Task: estimate the DFT (PBEsol) result for the (110) surface of In8Sn (space group I4/mmm) (20.4 Å film) (remark: doubtful).
Answer: density of states within about 0.2 eV of the Fermi energy 0.456 states/eV per atom

Q: What does HSE06 hybrid DFT give for a neutral Sn-on-Ca antisite (8-fold site) in Ca2SnS4 (space group Ama2) (28-atom cell)?
A: The average outward relaxation of the first-neighbor shell around the defect is 0.040 Å and the maximum host-atom displacement is 0.253 Å.

Q: What does r2SCAN meta-GGA give for BiSbSi3S9 (space group P63)?
A: The formation energy per atom is -0.51 eV/atom.

Q: What does vdW-DF-C09 give for a two-dimensional crystal of Nb<sub>2</sub>FeS<sub>6</sub>?
A: The vacuum work function is 5.77 eV.

Task: estimate the DFT (PBEsol) result for orthorhombic Zn<sub>3</sub>Cu<sub>2</sub> (space group Fdd2).
Answer: density of states within about 0.2 eV of the Fermi energy 0.228 states/eV per atom

Task: estimate the DD-RSH-CAM result for BaMg2PNO8 (space group P3).
Answer: calculated band-gap energy 9.19 eV

Task: estimate the DFT (PBEsol) result for the Zn<sub>Al</sub> defect (site 3 of 3) in tetragonal Al<sub>5</sub>Sc<sub>4</sub>Ba (space group P4/mmm) (substitution level 1/20).
Answer: density of states within about 0.4 eV of the Fermi energy 0.601 states/eV per atom

Q: What does r2SCAN meta-GGA give for the V<sub>Hf</sub><sup>0</sup> defect in orthorhombic Ta<sub>3</sub>HfSi<sub>2</sub> (space group Fmm2) (periodic cell with 36 atoms)?
A: The average outward relaxation of the first-neighbor shell around the defect is -0.030 Å and the maximum host-atom displacement is 0.202 Å.